{"formula": "Ti2VCN2", "sg": "I4/mmm, no. 139", "xc": "DFT (PBEsol)", "elastic constant C33 [GPa]": 590.7, "elastic constant C44 [GPa]": 176.0, "Drude plasma energy (mean over directions) [eV]": 5.743, "Drude plasma energy (in the basal plane) [eV]": 6.719, "Drude plasma energy (along c) [eV]": 2.942, "resistivity times mean free path, ρλ (mean over directions) [10⁻¹⁶ Ω m²]": 8.368}